Computed values

According to SOGGA11, arsenic replacing tungsten in wolframite-type MgWO4 (1/8 substitution) (remark: doubtful: it includes the strain energy of another functional's geometry) has a substitution energy E_sub of 6.31 eV.
At the r2SCAN meta-GGA level, magnesium replacing zinc (next to 3 Pt and 5 Zn) in Ca3Pt4Zn7 (space group P-1, #2) (1/14 substitution) shows an a of 4.293 angstrom, a b-axis length of 8.091 angstrom, a c-axis length of 8.346 angstrom, an average bond length at the dopant site (8 nearest neighbors) of 2.798 angstrom and a change in average atomic volume of 0.959 %.
According to r2SCAN meta-GGA, the (100) surface of W2Co (space group I4/mcm) (11.8 Å film) has an electronic density of states near the Fermi level (within about 0.2 eV) of 0.877 states/eV per atom.
According to SevenNet-0 (machine-learned potential), SrMgZnF6 (space group P312, #149) has a polycrystalline shear wave velocity of 2.697 km/s and a θD^el of 369.3 K.
At the DFT (PBEsol) level, a (11-20) thin film of TiMoC (thickness ~8 Å, Hf replacing the outermost Ti atoms) shows a workfunction of 3.36 eV.
At the r2SCAN+D3(BJ) level, yttrium replacing hafnium in HfS3 (space group P2_1/m, #11) (1/8 substitution) shows a total magnetization of the cell of 1 Bohr magnetons and a largest local spin magnetic moment μ_spin of 0.069 Bohr magnetons.
According to DFT (PBEsol), cadmium replacing yttrium in Y2Si2O7 (space group P2_1/m, #11) (1/8 substitution) has a substitution energy E_sub of 8.92 eV.
At the DFT (PBEsol) level, cadmium replacing silicon in SiO2 (space group I-42d, #122) (1/16 substitution) shows a substitution energy E_sub of 10.69 eV.
According to rev-vdW-DF2, a neutral H interstitial in RbBeCl3 (space group C2/m) (30-atom cell) has a total magnetization of the cell of 1 Bohr magnetons.
At the OFR2 level, a neutral vacant sulfur site (site 3 of 3) in HgZn3S3Te (space group R3m, #160) (calculated in a cell of 32 atoms) shows a total magnetization of the cell of 0.000 Bohr magnetons and a largest local spin magnetic moment μ_spin of 0.001 Bohr magnetons.
At the SOGGA level, a neutral vacant scandium site in Sc4BiSb2 (space group I-42d, #122) (calculated in a cell of 28 atoms) shows an electronic density of states near the Fermi level (within about 0.4 eV) of 0.894 states/eV per atom.
At the MS1 level, Ca2LaInSe3S (space group Pm, #6) shows a mixing energy relative to Ca2LaInSe4 and Ca2LaInS4 in the P2/m structure of 1.813 meV atom⁻¹.
According to HISS, Br substituting for S (next to 2 Th) in Cs2ThH2S4 (space group P-1) (1 in 16) (remark: doubtful) has a calculated widest band gap in the vicinity of the Fermi level of 3.693 eV, a total magnetization of the cell of 0.500 Bohr magnetons and a largest local spin magnetic moment μ_spin of 0.077 Bohr magnetons.
According to DFT (PBEsol), the TiNbCAs(11-20) surface (space group P-3m1, #164) (6.5 Å slab) has an electronic density of states near the Fermi level (within about 0.2 eV) of 0.467 states/eV per atom.
At the optB88-vdW level, the BaZn2Sb2(11-20) surface (space group P-3m1, #164) (4.5 Å slab) shows a calculated bandgap of 1.26 eV.
At the HSE06 hybrid DFT level, the Hg2ZnSeTe2(010) surface (space group Cm, #8) (4.4 Å slab) shows a calculated lowest direct band-gap energy E_dir of 2.305 eV.
According to r2SCAN meta-GGA, ruthenium replacing hafnium in zircon-type HfSiO4 (1/8 substitution) has a total magnetization of the cell of 4 Bohr magnetons and a largest local spin magnetic moment μ_spin of 2.615 Bohr magnetons.
According to OFR2, zinc on a lattice site in hcp Au (space group P6_3/mmc, #194) (1/36 substitution) has an electronic density of states near the Fermi level (within about 0.4 eV) of 0.312 states/eV per atom.
According to DFT-LDA, neutral phosphorus on the gallium site in GaPOS3 (space group P1, #1) (calculated in a cell of 36 atoms) has a calculated widest band gap in the vicinity of the Fermi level of 1.834 eV and a calculated HOMO-LUMO energy gap ΔEHL of 1.834 eV.
According to r2SCAN meta-GGA, TaRuCoZn (space group F-43m, #216) has an electronic density of states near the Fermi level (within about 0.2 eV) of 0.129 states/eV per atom.
According to vdW-DF-C09, the (11-20) surface of AgCuZn2 (space group R-3m) (8.2 Å film) (remark: doubtful) has an electronic density of states near the Fermi level (within about 0.2 eV) of 0.285 states/eV per atom.
According to DFT (PBEsol), the ScHf2Si2(100) surface (space group P4/mbm, #127) (7.0 Å slab) has an electronic density of states near the Fermi level (within about 0.2 eV) of 1.124 states/eV per atom.
At the SOGGA11 level, Co2Ag2CuRu (space group C2/m, #12) (remark: doubtful: it includes the strain energy of another functional's geometry) shows a formation energy from the elements of 0.40 eV atom⁻¹.
According to r2SCAN meta-GGA, the Ti3FeIr2(110) surface (space group P4/mmm, #123) (10.3 Å slab) has an avg. NN distance rNN of 2.557 angstrom, a vertical distance between the film's topmost and bottommost nuclei of 8.674 angstrom and a separation of the closest pair of atoms of 2.341 angstrom.